{"compound": "zinc-blende SiC", "system": "copper atom occupying a silicon lattice site, charge q = 0, 2S = 3", "method": "GGA-PBEsol", "remark": "from a small supercell, whose images affect the defect strongly", "distance from Cu to C (the 4 nearest C) [Å]": 1.99, "stretching force constant between Cu and C (the 4 nearest C) [eV/Å²]": 4.9}